Simulation summary

compound, symmetry, case, expt., method, remark, result
MnP-type WP, -, "(100) surface, 8.6 Å film", -, DFT-PBEsol, doubtful: it includes the strain energy of another functional's geometry, surface energy 2.53 J/m²
monoclinic PtPdGe2, "P21, #4", "neutral Pt-on-Pd antisite (PtPd), 32-atom cell, from the pure elements", -, DFT-r2SCAN, doubtful: it includes the strain energy of another functional's geometry, defect formation energy 0.00 eV
orthorhombic TaNbB2, "Amm2, #38", "(010) surface, 9.8 Å film", -, DFT-PBEsol, -, surface energy 4.35 J/m²
tetragonal LaMn2Si2, "I4/mmm, #139", "(101) surface, 7.4 Å film", -, DFT-PBE, -, net moment 0.89 μB per atom
CuPt-ordered Ga2AsSb, -, "(11-20) surface, 4.2 Å film", -, DFT (LDA), -, electron affinity 4.08 eV
rhombohedral Sc2AlInO6, "R3, #146", -, -, DFT-PBEsol, -, volume 11.1 Å³ per atom
W2SSe3, P3m1, "Sb substituting for W (next to 3 S and 3 Se), 1 in 8", -, r²SCAN+D3(BJ), -, substitution energy 4.74 eV
hexagonal Sc2CuGeN4, "P-6m2, #187", "(11-20) surface, 8.5 Å film", -, PET-OMAD-S (machine-learned potential), -, surface energy 0.94 J/m²
Si3H, -, "sheet, with Br for the outermost H", -, DFT-HSE06, -, calculated band gap 1.58 eV
trigonal CdZnTe2, "P3m1, #156", "(11-20) surface, 4.5 Å film", -, DFT-PBE, -, surface energy 0.14 J/m²
LiGaTe2, P-4m2, "neutral Ga vacancy, 32-atom cell", -, DFT-PBEsol, -, mean outward shift of the defect site's first shell of neighbours -0.382 Å; largest shift of a host atom 0.416 Å
monoclinic Ga2TeSe, "Cm, #8", "sheet, 2 layers", -, PBE+D3(BJ), doubtful, electron affinity 4.07 eV
hexagonal FeTe, "P63/mmc, #194", "(11-20) surface, 4.0 Å film", -, DFT-PBEsol, -, net moment 0.73 μB per atom
NiAs-type CrTe, -, -, "ordered moment = 2.45 μB (NiAs type, for Cr)", revPBE, -, density of states within about 0.2 eV of the Fermi level 0.609 states/eV per atom; spin polarisation near the Fermi level 36.93 %; largest spin moment on one atom 3.722 μB
SnGeSb2, R3m, "(11-20) surface, 4.8 Å film", -, DFT-PBEsol, -, calculated band gap 0.00 eV
BaSrTiSnO6, F-43m, -, -, RPBE, doubtful, mean electron mass 2.80 electron masses
monoclinic Ti4MoWNi2Si8, "Cm, #8", -, -, DFT-PBE, -, volume 14.4 Å³ per atom
TiN, -, "(110) surface, 7.4 Å film", TiN (Fm-3m): work function = 3.75 eV, DFT-PBE, -, work function 3.05 eV
orthorhombic GaAl, "Cmmm, #65", "(100) surface, 18.2 Å film", -, DFT-PBEsol, -, calculated band gap 0.00 eV
monoclinic SnGeSi, "Cm, #8", "(010) surface, 4.2 Å film, hydrogen-capped", -, DFT-HSE06, -, calculated smallest direct gap 2.680 eV
zinc blende InN, -, "(110) surface, 14.1 Å film", -, DFT-r2SCAN, -, surface energy 1.53 J/m²
awaruite (Ni3Fe), -, "(111) surface, 8.2 Å film", -, DFT (LDA), -, net moment 1.17 μB per atom
orthorhombic K2SiO3, "Cmcm, #63", -, -, DFT-PBEsol, -, mean electron mass 0.43 electron masses
ZrNb2, P-6m2, -, -, DFT-PBEsol, -, calculated band gap 0.00 eV